Relaxed structures from a DFT study of these cases:
- C on O's site with added H near the interface of amorphous Al2O3 on amorphous InGaZnO4
- C on O's site near the interface of amorphous Al2O3 on amorphous InGaZnO4

They can include metastable forms and reference structures, such as a clean host or a free molecule. Learned potentials proposed many of the starting structures, and made any amorphous part.

A periodic cell (Al52CGa20HIn20O157Zn20, charge +4, net moment 1 μB), relaxed in r2SCAN:
271
Lattice="11 0 0 0 11 0 0 0 25.6374" pbc="T T T"
O 7.572 9.49 0.222
O 0.282 9.923 0.23
Ga 8.32 3.749 0.308
In 2.597 3.955 0.516
O 5.688 7.188 0.648
Zn 7.008 0.273 0.744
Zn 3.582 0.552 0.703
In 9.409 9.102 1.03
Ga 5.711 5.308 1.066
O 8.981 5.332 1.077
In 3.58 7.506 1.113
O 5.87 3.253 1.174
In 10.953 6.152 1.168
O 1.403 7.731 1.166
O 3.859 5.374 1.393
O 9.107 2.674 1.624
Zn 0.008 2.917 1.643
O 0.424 0.983 1.746
O 3.109 2.201 1.697
O 3.293 9.903 1.719
Zn 1.423 9.658 1.844
O 0.933 4.501 2.208
O 5.799 0.321 2.409
O 8.714 10.669 2.402
O 9.597 7.566 2.53
Ga 5.735 2.161 2.57
O 6.39 5.612 2.869
Zn 8.419 5.842 2.901
Ga 10.286 0.37 3.029
O 4.267 7.746 3.125
Ga 2.821 2.071 3.479
Zn 8.821 2.956 3.497
O 0.297 9.765 3.467
In 4.207 9.936 3.581
O 7.108 2.196 3.83
O 0.983 6.752 3.777
O 4.566 2.763 3.908
Zn 4.918 4.777 3.897
Ga 1.296 4.914 3.998
Ga 10.649 8.014 3.979
In 7.303 10.968 4.096
O 9.336 4.624 4.262
Zn 2.811 7.178 4.263
In 5.998 7.383 4.308
O 1.614 3.057 4.399
O 2.886 0.498 4.465
O 10.059 1.523 4.453
O 3.167 5.255 4.603
O 5.942 9.458 4.581
O 7.894 6.997 5.015
Zn 1.44 10.164 4.996
O 2.878 8.899 5.139
Ga 5.793 2.544 5.44
O 8.697 10.082 5.412
O 6.133 4.375 5.529
Zn 0.122 2.973 5.661
O 10.636 8.21 5.798
O 6.631 1.004 5.943
In 8.233 5.095 5.93
O 0.828 4.923 5.968
O 5.019 6.903 6.164
In 9.693 0.572 6.388
In 2.797 4.14 6.408
Zn 2.848 0.979 6.533
O 4.209 2.455 6.582
In 8.613 8.311 6.575
Zn 0.239 6.571 6.71
O 0.709 10.797 6.681
In 3.807 8.351 6.931
O 9.805 2.607 7.067
O 1.611 2.51 7.185
Zn 5.623 5.422 7.327
O 4.095 10.523 7.288
O 9.355 6.392 7.383
O 1.701 7.716 7.605
In 6.317 10.902 7.622
O 7.429 4.459 7.785
O 6.998 8.917 7.806
Ga 0.724 9.312 7.78
O 8.409 0.464 8.105
O 3.972 4.55 8.162
In 8.101 2.595 8.452
Ga 4.381 2.702 8.507
O 6.063 1.91 8.616
O 10.047 9.114 8.601
In 0.315 2.994 8.744
Zn 8.548 5.549 8.986
O 4.093 8.398 9.067
Ga 3.759 10.347 9.132
O 5.856 6.166 9.227
O 1.869 9.841 9.243
O 3.34 1.307 9.414
O 9.532 3.877 9.583
Zn 2.195 7.68 9.576
In 6.241 8.175 9.577
O 10.819 1.28 9.853
O 5.566 10.436 9.851
In 9.274 10.921 9.927
Zn 1.489 0.455 10.143
Ga 9.899 7.93 10.062
O 1.748 3.756 10.176
Ga 4.574 5.255 10.153
O 8.248 7.07 10.221
O 0.409 6.943 10.275
O 4.602 3.406 10.441
Zn 6.078 1.474 10.528
O 8.025 1.558 10.559
O 3.077 6.312 10.782
Ga 3.008 2.656 11.055
O 9.717 9.378 11.27
In 1.063 5.328 11.411
In 9.29 2.878 11.528
O 3.204 9.251 11.717
O 2.115 1.234 11.783
Zn 4.854 10.306 11.801
O 5.362 5.928 11.943
Zn 7.443 6.232 11.931
Ga 4.173 7.543 11.859
O 5.804 8.569 11.996
O 5.21 1.118 12.204
O 10.861 3.864 12.309
O 8.006 4.429 12.337
O 9.982 1.157 12.815
O 3.353 3.597 13.012
Ga 9.761 8.834 13.033
Ga 0.817 1.148 13.058
O 8.209 7.729 13.177
Zn 4.083 5.37 13.333
O 0.56 8.171 13.263
Ga 2.232 9.14 13.287
O 3.366 7.277 13.488
O 1.135 5.486 13.585
Ga 6.648 8.567 13.737
Ga 6.051 1.339 13.767
H 3.38 1.761 13.951
O 7.594 2.293 14.043
Al 8.023 4.037 14.024
O 1.411 10.676 13.971
C 3.641 2.809 14.055
Al 0.234 4.01 14.071
O 6.494 10.387 14.203
O 1.027 2.451 14.282
Al 0.778 6.917 14.507
O 9.52 9.84 14.531
In 9.233 0.937 14.784
O 9.588 3.96 14.849
O 7.392 5.462 14.924
O 3.152 9.247 14.996
O 5.778 7.631 15.196
O 3.425 3.301 15.345
O 4.165 5.685 15.312
Al 3.703 7.562 15.336
O 10.255 7.116 15.37
O 5.446 1.329 15.552
O 2.023 6.821 15.714
Al 1.986 10.391 15.708
Al 5.847 5.758 15.841
O 0.924 4.207 15.937
Al 8.712 6.377 15.875
Al 6.335 10.861 15.942
Al 2.497 5.093 15.993
Al 9.899 8.861 15.966
Al 1.176 2.381 16.082
O 2.255 1.025 16.272
O 10.431 1.878 16.34
O 8.284 8.102 16.331
O 8 0.199 16.378
O 0.482 9.595 16.385
Al 4.757 2.679 16.455
O 5.797 4.088 16.643
Al 9.657 3.488 16.711
O 5.577 9.623 16.851
Al 6.634 8.157 16.995
O 8.898 5.114 17.113
O 8.016 2.781 17.26
O 3.968 7.625 17.26
O 6.628 6.343 17.379
Al 7.263 4.355 17.633
O 2.753 10.139 17.6
O 2.623 5.132 17.763
Al 7.954 1.142 17.887
Al 4.196 9.25 17.882
O 4.253 2.023 17.962
O 1.498 2.564 18.011
Al 0.989 9.549 18.12
Al 2.629 1.039 18.155
Al 2.777 6.812 18.329
O 10.287 3.469 18.465
O 1.429 7.903 18.54
O 6.455 0.517 18.582
Al 1.24 4.29 18.631
O 10.25 9.071 18.642
O 6.865 8.463 18.745
O 0.928 0.212 18.83
O 9.378 0.823 18.846
Al 10.912 1.796 18.814
O 0.171 5.697 18.824
Al 7.275 6.75 19.217
O 7.51 4.728 19.334
Al 9.51 5.007 19.26
O 9.014 6.776 19.34
Al 10.754 7.394 19.288
Al 5.119 1.497 19.497
O 4.587 9.29 19.629
Al 9.51 10.267 19.716
Al 6.405 9.917 19.831
O 3.372 0.83 19.86
O 3.503 6.692 19.933
O 1.94 4.22 20.322
O 5.985 6.357 20.365
O 0.519 1.91 20.505
O 6.024 2.775 20.45
O 8.008 10.202 20.536
Al 1.027 0.17 20.768
Al 6.169 4.592 20.825
Al 4.881 7.721 20.778
O 2.097 9.724 20.83
O 5.592 0.322 20.863
O 9.844 4.66 20.965
O 0.165 7.425 21.004
Al 3.796 10.425 20.978
Al 2.997 5.456 21.081
O 10.485 10.372 21.122
O 6.245 8.757 21.445
Al 1.369 3.013 21.518
O 4.416 4.545 21.644
Al 6.628 1.634 21.843
Al 1.697 8.153 21.793
Al 0.111 5.764 21.87
O 3.649 8.252 22.011
O 1.889 6.269 22.179
Al 7.615 9.611 22.17
O 8.292 2.332 22.259
O 7.222 4.849 22.305
Al 8.896 4.184 22.41
O 2.747 2.438 22.51
O 1.06 0.438 22.564
O 0.53 4.006 22.668
O 3.911 10.924 22.773
Al 10.642 10.234 22.912
O 6.998 0.096 23.018
Al 4.178 3.367 22.95
O 9.09 9.073 23.009
O 5.641 2.392 23.143
O 9.807 5.931 23.1
Al 2.521 0.845 23.34
O 0.797 8.835 23.283
O 5.046 6.433 23.567
Al 6.603 5.762 23.709
Al 4.165 7.903 23.654
Al 9.298 7.453 23.78
Al 5.378 10.828 23.788
Al 8.743 1.728 23.884
O 10.039 0.543 24.197
O 9.36 3.538 24.203
O 7.597 7.167 24.205
O 5.38 9.116 24.252
Al 0.141 3.953 24.354
O 4.085 3.478 24.713
O 2.859 8.056 24.802
O 2.186 0.537 24.998
Al 5.749 2.648 25.034
Al 1.068 8.392 25.028
O 6.716 4.61 25.092
O 7.54 1.964 25.196
O 1.028 5.172 25.238
O 10.291 7.662 25.242
Al 6.571 8.222 25.212
O 5.235 0.815 25.273
O 0.637 2.597 25.364
Al 0.475 0.761 25.51

A periodic cell (Al52CGa20HIn20O157Zn20, net moment 1 μB), relaxed in r2SCAN:
271
Lattice="11 0 0 0 11 0 0 0 25.6374" pbc="T T T"
O 7.595 9.504 0.159
O 0.302 9.921 0.186
Ga 8.298 3.775 0.309
In 2.575 3.944 0.5
O 5.697 7.179 0.61
Zn 3.606 0.532 0.712
Zn 7.082 0.289 0.774
In 9.422 9.104 1.017
O 5.854 3.238 1.147
Ga 5.688 5.295 1.068
O 8.967 5.346 1.075
In 3.578 7.522 1.086
O 1.395 7.73 1.117
In 10.952 6.154 1.195
O 3.835 5.391 1.29
O 3.095 2.197 1.648
O 9.079 2.667 1.579
Zn 10.977 2.889 1.635
O 3.323 9.818 1.614
O 0.398 0.966 1.717
Zn 1.442 9.651 1.836
O 0.94 4.457 2.146
O 5.79 0.315 2.326
O 8.714 10.684 2.339
O 9.585 7.573 2.497
Ga 5.727 2.145 2.558
O 6.364 5.552 2.844
Zn 8.399 5.851 2.94
Ga 10.295 0.332 3.039
O 4.251 7.688 3.092
Ga 2.791 2.033 3.442
O 0.311 9.744 3.443
Zn 8.801 2.909 3.478
In 4.193 9.878 3.541
O 0.953 6.716 3.64
O 7.101 2.145 3.8
O 4.537 2.724 3.88
Zn 4.931 4.737 3.952
Ga 1.256 4.876 3.952
Ga 10.651 7.997 3.956
In 7.298 10.952 4.083
O 2.85 0.392 4.228
O 9.352 4.574 4.217
Zn 2.778 7.129 4.228
In 5.965 7.332 4.329
O 10.035 1.498 4.432
O 1.569 3.012 4.355
O 5.974 9.399 4.443
O 3.133 5.209 4.535
O 7.884 6.891 4.954
Zn 1.489 10.178 5.007
O 2.865 8.834 5.096
O 8.707 10.069 5.377
Ga 5.67 2.47 5.471
O 6.113 4.278 5.538
Zn 0.026 2.99 5.625
O 10.597 8.163 5.755
O 6.494 0.915 5.889
O 0.775 4.926 5.866
In 8.264 4.992 5.933
O 4.948 6.806 6.139
In 2.719 4.091 6.344
In 9.678 0.554 6.415
In 8.581 8.258 6.534
O 4.074 2.402 6.566
Zn 0.241 6.553 6.729
O 0.727 10.768 6.702
Zn 2.636 0.941 6.911
O 9.661 2.632 7.015
In 3.697 8.231 6.955
O 1.436 2.561 7.15
O 4.042 10.42 7.21
Zn 5.657 5.407 7.329
O 9.351 6.325 7.339
O 1.659 7.666 7.574
O 6.871 8.813 7.645
In 6.242 10.822 7.591
O 7.397 4.458 7.798
Ga 0.704 9.235 7.804
O 8.319 0.436 8.085
O 3.91 4.49 8.127
Ga 4.284 2.627 8.52
In 8.017 2.566 8.485
O 5.974 1.893 8.617
O 10.02 9.041 8.611
In 0.218 3.033 8.759
O 3.112 1.234 9.048
Zn 8.572 5.518 8.975
O 4.051 8.367 9.056
Ga 3.691 10.306 9.059
O 1.803 9.857 9.232
O 5.787 6.091 9.289
O 9.459 3.83 9.617
In 6.263 8.151 9.58
O 10.698 1.278 9.858
Ga 4.311 5.204 9.868
O 5.374 10.518 9.878
In 9.14 10.837 9.938
Zn 1.429 0.525 10.07
O 1.679 3.915 10.135
Ga 9.99 7.928 10.142
Zn 2.333 7.992 10.083
O 8.499 6.862 10.345
O 0.585 7.083 10.44
Zn 6.014 1.344 10.536
O 4.431 3.392 10.507
O 7.952 1.545 10.592
O 3.216 6.233 10.973
Ga 2.782 2.921 11.264
O 9.819 9.384 11.336
In 9.344 2.784 11.535
In 1.043 5.4 11.529
O 2.976 9.266 11.626
O 2.102 1.295 11.705
Zn 4.677 10.176 11.778
Zn 7.667 6.212 12.012
Ga 4.362 7.078 12.243
O 5.22 0.983 12.268
O -0.001 3.695 12.306
O 5.584 8.514 12.313
O 8.129 4.351 12.431
O 5.714 5.807 12.381
O 10.016 1.08 12.849
Ga 0.863 1.105 13.036
O 2.915 3.766 13.023
Zn 5.161 4.225 13.104
Ga 9.79 8.89 13.103
O 8.261 7.763 13.271
Ga 2.272 9.056 13.298
O 0.532 8.221 13.431
O 0.809 5.559 13.645
O 3.19 7.353 13.581
Ga 6.188 1.194 13.739
H 3.705 2.033 13.811
Ga 6.672 8.557 13.814
C 3.748 3.115 13.933
O 1.525 10.672 13.956
O 7.668 2.22 14.108
Al 0.26 3.942 14.084
Al 8.076 3.973 14.109
O 6.627 10.374 14.301
O 0.969 2.341 14.355
Al 0.738 6.952 14.64
O 9.552 9.871 14.634
In 9.338 0.957 14.85
O 9.634 3.827 14.922
O 7.487 5.435 15.009
O 3.214 9.252 15.116
O 3.411 3.361 15.338
O 5.843 7.627 15.288
O 4.178 5.748 15.409
Al 3.664 7.524 15.368
O 5.465 1.336 15.508
O 10.269 7.165 15.583
Al 2.031 10.414 15.676
Al 5.86 5.755 15.806
O 2.001 6.79 15.824
O 0.97 4.18 15.962
Al 2.585 5.064 15.983
Al 8.706 6.437 15.992
Al 6.383 10.904 15.998
Al 1.25 2.377 16.11
Al 9.909 8.911 16.083
O 2.331 1.025 16.296
O 8.048 0.24 16.445
Al 4.761 2.689 16.392
O 8.27 8.161 16.414
O 0.532 9.651 16.405
O 10.517 1.851 16.517
O 5.833 4.072 16.629
Al 9.73 3.495 16.751
O 5.598 9.672 16.894
Al 6.591 8.154 16.99
O 8.966 5.124 17.181
O 8.074 2.816 17.308
O 3.999 7.644 17.315
O 6.685 6.315 17.39
Al 7.283 4.383 17.62
O 2.781 10.178 17.689
O 2.647 5.117 17.787
Al 7.985 1.183 17.926
O 4.306 2.031 17.934
Al 4.209 9.27 17.886
O 1.569 2.564 18.041
Al 1.04 9.579 18.118
Al 2.684 1.053 18.156
Al 2.769 6.814 18.3
O 10.367 3.501 18.497
O 6.485 0.539 18.597
Al 1.251 4.297 18.618
O 1.439 7.932 18.557
O 10.249 9.093 18.594
Al 10.946 1.793 18.756
O 0.198 5.731 18.828
O 6.824 8.446 18.757
O 0.927 0.216 18.85
O 9.387 0.858 18.906
Al 9.53 5.037 19.227
Al 7.276 6.748 19.207
O 7.518 4.74 19.339
O 9.021 6.806 19.339
Al 10.768 7.42 19.271
Al 5.148 1.518 19.478
O 4.593 9.316 19.645
Al 9.526 10.278 19.705
Al 6.41 9.917 19.825
O 3.405 0.874 19.864
O 3.497 6.706 19.923
O 1.931 4.234 20.325
O 6.045 2.786 20.439
O 5.983 6.362 20.361
O 0.519 1.918 20.492
O 8.022 10.171 20.52
Al 1.02 0.188 20.765
Al 6.18 4.6 20.808
Al 4.877 7.731 20.759
O 2.11 9.754 20.83
O 5.614 0.337 20.856
O 9.844 4.682 20.941
O 0.17 7.451 20.991
Al 3.807 10.457 20.963
Al 2.997 5.466 21.061
O 10.493 10.363 21.118
O 6.244 8.76 21.447
Al 1.36 3.021 21.505
O 4.414 4.539 21.612
Al 6.637 1.639 21.835
Al 0.111 5.778 21.845
Al 1.707 8.169 21.781
O 3.646 8.251 21.997
O 8.301 2.333 22.239
O 1.885 6.275 22.16
Al 7.617 9.609 22.161
O 7.227 4.853 22.29
Al 8.906 4.199 22.391
O 2.743 2.444 22.489
O 1.061 0.449 22.56
O 0.513 4.011 22.653
O 3.917 10.935 22.756
Al 4.179 3.371 22.927
Al 10.644 10.237 22.911
O 6.997 0.093 22.997
O 9.093 9.073 22.99
O 5.646 2.407 23.114
O 9.798 5.946 23.065
Al 2.527 0.856 23.333
O 0.801 8.841 23.261
O 5.044 6.42 23.509
Al 4.169 7.889 23.634
Al 6.6 5.759 23.699
Al 9.293 7.457 23.769
Al 5.383 10.82 23.779
Al 8.75 1.748 23.876
O 10.031 0.545 24.171
O 9.35 3.555 24.176
O 7.589 7.171 24.172
O 5.381 9.105 24.228
Al 0.128 3.956 24.345
O 4.075 3.475 24.68
O 2.85 8.032 24.752
O 2.198 0.55 24.986
Al 5.735 2.634 25.02
Al 1.066 8.38 25.009
O 6.709 4.609 25.07
O 5.22 0.821 25.228
O 7.531 1.963 25.163
O 1.002 5.183 25.213
O 10.289 7.662 25.212
Al 6.58 8.23 25.202
O 0.616 2.586 25.329
Al 0.485 0.754 25.502

A periodic cell (Al52CGa20HIn20O157Zn20, charge +3), relaxed in r2SCAN:
271
Lattice="11 0 0 0 11 0 0 0 25.6374" pbc="T T T"
O 7.568 9.481 0.219
O 0.279 9.914 0.218
Ga 8.313 3.742 0.309
In 2.583 3.943 0.525
Zn 6.986 0.258 0.736
Zn 3.567 0.556 0.706
O 5.687 7.183 0.654
In 9.408 9.093 1.028
Ga 5.698 5.299 1.072
O 8.973 5.326 1.075
In 3.574 7.504 1.11
O 5.851 3.237 1.181
In 10.95 6.14 1.16
O 1.397 7.724 1.15
O 3.846 5.374 1.37
O 9.098 2.668 1.623
Zn 0.003 2.899 1.648
O 0.408 0.965 1.738
O 3.085 2.189 1.712
O 3.303 9.895 1.715
Zn 1.431 9.655 1.829
O 0.934 4.485 2.201
O 5.816 0.313 2.407
O 8.736 10.639 2.415
O 9.622 7.548 2.515
Ga 5.768 2.15 2.588
O 6.389 5.588 2.867
Zn 8.424 5.83 2.91
Ga 10.306 0.339 3.049
O 4.271 7.734 3.121
Ga 2.836 2.046 3.504
Zn 8.848 2.929 3.509
O 0.338 9.749 3.47
In 4.212 9.921 3.589
O 7.135 2.171 3.848
O 1.029 6.734 3.755
O 4.585 2.731 3.924
Zn 4.953 4.744 3.931
Ga 1.324 4.896 3.995
Ga 10.69 7.989 3.953
In 7.321 10.953 4.109
O 9.354 4.609 4.255
Zn 2.848 7.151 4.3
In 6 7.365 4.309
O 1.617 3.043 4.397
O 2.902 0.474 4.485
O 10.087 1.506 4.46
O 3.195 5.223 4.603
O 5.962 9.436 4.559
O 7.904 6.967 4.989
Zn 1.464 10.124 5.028
O 2.914 8.875 5.16
O 8.737 10.085 5.408
Ga 5.785 2.511 5.481
O 6.152 4.34 5.542
Zn 0.15 2.974 5.685
O 10.654 8.191 5.76
In 8.257 5.074 5.929
O 6.612 0.961 5.955
O 0.863 4.931 5.968
O 5.017 6.879 6.164
In 9.73 0.566 6.408
In 2.825 4.129 6.43
In 8.64 8.297 6.544
Zn 2.871 0.946 6.625
O 4.215 2.435 6.622
Zn 0.279 6.59 6.706
O 0.758 10.791 6.714
In 3.855 8.356 6.969
O 9.81 2.613 7.064
O 1.617 2.517 7.203
O 4.111 10.482 7.348
Zn 5.649 5.418 7.351
O 9.389 6.384 7.358
O 1.728 7.736 7.617
In 6.343 10.879 7.661
O 7.456 4.461 7.784
O 7.019 8.87 7.763
Ga 0.793 9.351 7.871
O 8.436 0.455 8.104
O 3.997 4.547 8.169
In 8.109 2.591 8.467
Ga 4.392 2.691 8.581
O 10.088 9.131 8.611
O 6.084 1.919 8.659
In 0.331 3.019 8.763
Zn 8.584 5.558 8.966
O 4.138 8.38 9.121
O 5.889 6.169 9.241
Ga 3.851 10.319 9.247
O 1.916 9.812 9.342
O 3.381 1.243 9.39
O 9.55 3.891 9.583
Zn 2.222 7.663 9.577
In 6.302 8.194 9.596
O 10.882 1.263 9.803
O 5.708 10.406 9.81
In 9.326 10.936 9.93
Zn 1.593 0.527 10.119
Ga 9.926 7.95 10.067
O 1.753 3.811 10.185
Ga 4.595 5.276 10.171
O 8.287 7.081 10.187
O 0.425 6.955 10.276
O 8.078 1.568 10.533
O 4.558 3.433 10.463
Zn 6.129 1.318 10.55
O 3.099 6.351 10.806
Ga 2.982 2.793 11.209
O 9.728 9.386 11.28
In 1.051 5.358 11.436
In 9.282 2.911 11.534
O 2.1 1.309 11.793
Zn 7.446 6.243 11.85
Ga 4.227 7.599 11.831
O 3.403 9.378 11.818
O 5.387 5.905 11.94
O 5.934 8.464 11.925
O 5.301 1.178 12.242
O 10.886 3.847 12.308
O 8.054 4.486 12.318
Zn 5.131 10.305 12.324
O 9.952 1.183 12.81
O 3.228 3.717 13.004
Ga 9.797 8.84 13.038
Ga 0.797 1.162 13.058
O 8.317 7.635 13.179
Zn 4.091 5.414 13.313
O 0.599 8.2 13.284
Ga 2.286 9.168 13.281
O 3.413 7.317 13.472
O 1.077 5.529 13.587
Ga 6.729 8.376 13.742
Ga 5.652 2.146 13.76
H 3.29 1.905 13.922
O 7.475 2.447 14.049
C 3.755 2.891 14.014
Al 8.045 4.122 14.011
O 1.421 10.689 13.954
Al 0.242 4.022 14.076
O 6.343 10.132 14.057
O 1.018 2.456 14.281
Al 0.78 6.944 14.538
O 9.503 9.862 14.517
In 9.112 0.985 14.725
O 9.593 3.988 14.845
O 7.399 5.497 14.948
O 3.144 9.248 15.021
O 5.786 7.581 15.226
O 4.175 5.686 15.297
Al 3.712 7.558 15.333
O 3.398 3.33 15.375
O 10.265 7.139 15.414
O 5.365 1.338 15.499
O 2.046 6.801 15.713
Al 1.968 10.401 15.693
Al 6.221 10.833 15.671
O 0.913 4.211 15.944
Al 5.843 5.748 15.865
Al 8.718 6.389 15.909
Al 2.525 5.05 15.975
Al 9.885 8.887 15.956
Al 1.164 2.382 16.067
O 7.86 0.212 16.248
O 2.237 1.023 16.279
O 10.401 1.872 16.301
O 8.273 8.119 16.324
O 0.473 9.604 16.377
Al 4.712 2.666 16.469
Al 9.637 3.471 16.697
O 5.774 4.079 16.666
O 5.572 9.669 16.799
Al 6.613 8.188 16.969
O 8.883 5.098 17.125
O 7.994 2.757 17.241
O 3.981 7.64 17.258
O 6.63 6.351 17.394
Al 7.249 4.322 17.638
O 2.741 10.141 17.615
Al 7.886 1.091 17.802
O 2.624 5.126 17.756
Al 4.209 9.279 17.852
O 4.228 2.014 17.984
O 1.47 2.554 18.006
Al 0.982 9.539 18.109
Al 2.604 1.033 18.157
Al 2.776 6.814 18.302
O 10.254 3.45 18.456
O 1.413 7.888 18.52
O 6.44 0.509 18.626
Al 1.23 4.285 18.606
O 10.238 9.057 18.629
O 6.841 8.482 18.726
O 0.9 0.201 18.824
O 9.337 0.778 18.759
Al 10.871 1.778 18.79
O 0.15 5.681 18.811
Al 9.486 4.994 19.242
Al 7.251 6.758 19.185
O 7.491 4.706 19.337
O 8.992 6.769 19.321
Al 10.739 7.381 19.268
Al 5.098 1.491 19.508
O 4.573 9.299 19.616
Al 9.488 10.26 19.691
Al 6.391 9.937 19.818
O 3.333 0.829 19.878
O 3.489 6.691 19.918
O 1.924 4.211 20.308
O 5.975 6.359 20.351
O 0.481 1.903 20.49
O 5.996 2.773 20.46
O 7.995 10.2 20.534
Al 1.013 0.165 20.75
Al 6.159 4.593 20.815
Al 4.867 7.726 20.753
O 2.077 9.71 20.822
O 5.561 0.321 20.883
O 9.823 4.656 20.953
O 0.148 7.415 20.987
Al 3.775 10.416 20.976
Al 2.981 5.451 21.061
O 10.464 10.372 21.102
O 6.227 8.757 21.439
Al 1.347 3.002 21.498
O 4.399 4.548 21.643
Al 6.607 1.633 21.843
Al 1.68 8.142 21.777
Al 0.093 5.755 21.851
O 3.638 8.24 22
O 1.871 6.26 22.162
Al 7.598 9.607 22.161
O 8.274 2.328 22.256
O 7.206 4.845 22.304
Al 8.882 4.178 22.401
O 1.046 0.431 22.549
O 2.727 2.435 22.501
O 0.508 3.993 22.654
O 3.887 10.909 22.778
Al 4.16 3.365 22.947
Al 10.626 10.227 22.893
O 6.986 0.092 23.019
O 9.075 9.066 22.998
O 5.623 2.388 23.146
O 9.795 5.925 23.089
Al 2.502 0.843 23.332
O 0.781 8.825 23.269
O 5.034 6.425 23.581
Al 4.156 7.897 23.644
Al 6.59 5.751 23.713
Al 9.287 7.447 23.771
Al 5.362 10.821 23.782
Al 8.725 1.72 23.88
O 10.024 0.534 24.185
O 9.345 3.532 24.198
O 7.588 7.156 24.203
O 5.374 9.108 24.247
Al 0.128 3.94 24.344
O 4.064 3.464 24.713
O 2.851 8.056 24.792
O 2.173 0.537 24.993
Al 5.732 2.64 25.037
Al 1.059 8.384 25.015
O 6.701 4.598 25.096
O 7.526 1.956 25.195
O 1.017 5.159 25.228
O 10.282 7.654 25.232
Al 6.563 8.213 25.21
O 5.22 0.805 25.269
O 0.617 2.585 25.359
Al 0.459 0.751 25.504
